Calculated properties

We ran DFT (r2SCAN) on intermetallic CoPtCu5 (R3m, no. 160) and found that its volume is 12.2 Å³ per atom.